Computed values

r²SCAN ΔSCF gives a Ga atom (with a share of the trapped electrons; neighbours O at 1.83, 1.87 and 1.92 Å; nearest metal Zn at 2.48 Å; 1.68 Å from the defect) at an O vacancy (charge 0; the missing O was bonded to 1 Ga and 2 Zn; nearest metals Zn at 1.4 Å, Ga at 1.7 Å, Zn at 1.9 Å, Ga at 3.1 Å and Ga at 3.4 Å) in amorphous Ga-Zn oxide (Ga:Zn = 1:1) (remark: not checked against measurements; a learned potential made the glass) a Ga 2p core-level shift (CLS) from the mean Ga binding energy in the pristine film of -0.41 eV. PBEsol on rescaled r²SCAN geometries predicts that the Cl_{i} defect in gold (space group Fm-3m) (most stable configuration, Cl chemical potential from HCl (reactant) and H2 (product)) (remark: not checked against measurements; the small cell strains the interstitial, raising its energy) has a solution energy without ZPE correction of 4.27 eV and a solution energy E_sol with r²SCAN ZPE of 4.27 eV. CCSD(T)//ωB97X-D3(BJ) gives the gas-phase protolysis Pt(CH2CHCH2)2 + HI → Pt(CH2CHCH2)I + CH3CHCH2 (remark: the same calculation in ωB97M-V missed its lab check on activation energies; its basis overbinds saddles with such heavy atoms, so the barrier is probably too low) a ΔHTS (298 K, singlet, step 1 of 2, vs. separated reactants) of 18.9 kJ/mol. harmonic transition-state theory on r²SCAN+rVV10//rev-vdW-DF2 gives the reaction Rh(cod)(Cp)* → Rh(Cp)* + cod* on Rh(111) precovered with 7.6 CO per nm² (1.57 nm² cell, cod: 1,5-cyclooctadiene) (remark: the same calculation in rev-vdW-DF2 missed its lab check on clean surfaces' barriers; the barrier may be too high, as the path starts above the reactants' lowest state; DFT didn't follow the whole path; the slab's lower magnetic state isn't used; may be too fast, as any rise to the separated fragments isn't counted) a log10(k1/s⁻¹), forward step, T = 200 °C of -10.5, a log10(k1/s⁻¹), forward step, T = 300 °C of -6.4 and a log10(k1/s⁻¹), forward step, T = 400 °C of -3.5.